Mo atom inserted into amorphous GeO<sub>2</sub>, charge state +2, averaged over the lowest-energy site in each cell by DFT-r2SCAN (remark: this method missed its lab check; a learned potential made the glass) -> d<sub>min</sub>(Mo–X), X = any neighbouring atom 1.79 Å
perovskite SrTiO3 with 4 Ca for Sr in 8 formula units, one quasi-random cell, (110) film at +2% biaxial strain, space group P1 by r2SCAN+rVV10 (remark: not checked against measurements; for one orientation of the dopants) -> mean biaxial stress (negative if compressive) 6.5 GPa
second transition state in the aqueous cleavage of the Si-Si bond of Si(SiH3)(OH)2-SiH3 (a cluster model of silicon) by HF2⁻ with NH4⁺, 3 further explicit waters, etchant at 1 mol/L, its parts already together, associative path; at this point: Si-Si breaks and H transfer by B3LYP-D4/C-PCM -> Si–Si distance to the leaving group 3.536 Å, abs(ν<sub>imag</sub>) 34 cm⁻¹
conversion of adsorbed CH<sub>2</sub>CHCHCO and adsorbed oxygen into adsorbed CHCHCHCO and adsorbed OH on Ru(0001) by rev-vdW-DF2 (remark: this method missed its lab check) -> barrier height from the separately adsorbed reactants 1.63 eV